TiSi (Pnma), Zr on Si's site, rich limits set by the pure elements or spontaneous vacancies, ignoring other compounds by PBEsol on r2SCAN geometries (remark: not checked against measurements) → defect formation energy of dissolved Zr, Ti-rich chemical potentials, bulk Zr reference 2.03 eV, defect formation energy of dissolved Zr, Si-rich chemical potentials, bulk Zr reference 3.74 eV
amorphous phase of GeSe, one Ar atom, lowest-energy interstitial site of one cell, centre 3.42 Å from the nearest pristine host atom, shortest contact with the host Ar···Se 3.55 Å by PBE0-D3(BJ) on r2SCAN+rVV10 geometries (remark: not checked against measurements; a learned potential made the glass) → E_sol (vs. free gas, < 0 if bound) -0.23 eV
amorphous SiO2 with one OH group to six Si (modelled as Si36O75H6), one Cl2 molecule, at one cell's lowest site, centred 3.11 Å from the nearest atom of the undisturbed glass, closest contact Cl to O 2.66 Å by r2SCAN on r2SCAN+rVV10 geometries (remark: not checked against measurements; the glass is a bond-switching model) → E_sol (vs. free gas, < 0 if bound) -0.15 eV
nickel disilicide (Fm-3m), La_Si by optB86b-vdW on r2SCAN geometries (remark: not checked against measurements) → heat of solution of lanthanum (references: bulk La and bulk Si) 2.52 eV
an extra Ge atom in amorphous silicon oxycarbide with 9% C and no H, charge +2, Fermi level at mid-gap, mean over cells' lowest sites by PBEsol on r2SCAN geometries (remark: not checked against measurements; the glass is a bond-switching model) → solution energy with bulk germanium as the reference state 2.64 eV, solution energy (atomic Ge reference) -1.51 eV
titanium diboride (P6/mmm), In_Ti, Δμi ≤ 0 and vacancy E_f ≥ 0 as the only bounds on the rich limits, no limits from other compounds by PBEsol on r2SCAN geometries (remark: not checked against measurements; may not be converged with the cell's size) → defect formation energy of dissolved In, Ti-rich chemical potentials, bulk In reference 6.93 eV, defect formation energy of dissolved In, B-rich chemical potentials, bulk In reference 3.54 eV
single interstitial Be atom in a-W4N, inserted into the largest voids, then relaxed, average over sites by RPBE on r2SCAN geometries (remark: not checked against measurements; a learned potential made the glass; the glass settled further at some sites) → solution energy with bulk beryllium as the reference state -0.29 eV
tantalum nitride (P-62m), Pd_N, Δμi ≤ 0 and vacancy E_f ≥ 0 as the only bounds on the rich limits, no limits from other compounds by r2SCAN (remark: not checked against measurements; may not be converged with the cell's size) → defect formation energy of dissolved Pd, Ta-rich chemical potentials, bulk Pd reference 5.53 eV, defect formation energy of dissolved Pd, N-rich chemical potentials, bulk Pd reference 8.23 eV
an extra Ru atom in amorphous GeO2, charge +2, Fermi level at mid-gap, mean over cells' lowest sites by PBEsol on r2SCAN geometries (remark: not checked against measurements; a learned potential made the glass; this method may prefer other sites) → solution energy with bulk ruthenium as the reference state 3.33 eV, solution energy (atomic Ru reference) -4.44 eV
RuSi (Pm-3m), Hf on Si's site, rich limits set by the pure elements or spontaneous vacancies, ignoring other compounds by optB86b-vdW on r2SCAN geometries (remark: not checked against measurements) → defect formation energy of dissolved Hf, Ru-rich chemical potentials, bulk Hf reference -0.75 eV, defect formation energy of dissolved Hf, Si-rich chemical potentials, bulk Hf reference -0.15 eV
trimolybdenum silicide (Pm-3n), Cl_i, ground-state site, Cl source gas: Cl2 by PBEsol on rescaled r2SCAN geometries (remark: not checked against measurements) → solution energy E_sol excluding zero-point energy 7.16 eV, dissolution energy with r2SCAN zero-point correction 7.21 eV
titanium silicon carbide (P63/mmc), H_i, ground-state site, H source gas: H2 by r2SCAN+rVV10 on rescaled r2SCAN geometries (remark: not checked against measurements) → solution energy E_sol excluding zero-point energy 0.36 eV, dissolution energy with r2SCAN zero-point correction 0.35 eV
hafnium carbide (Fm-3m), Li_Hf by RPBE on r2SCAN geometries (remark: not checked against measurements) → heat of solution of lithium (references: bulk Li and bulk Hf) 5.83 eV
tantalum hemicarbide (P-3m1), La_Ta by r2SCAN (remark: not checked against measurements) → heat of solution of lanthanum (references: bulk La and bulk Ta) 4.81 eV
Mo3Al (Pm-3n), Mg_Al by r2SCAN (remark: not checked against measurements) → heat of solution of magnesium (references: bulk Mg and bulk Al) 1.94 eV
zirconium carbide (Fm-3m), Mg_Zr by optB86b-vdW on r2SCAN geometries (remark: not checked against measurements) → heat of solution of magnesium (references: bulk Mg and bulk Zr) 4.53 eV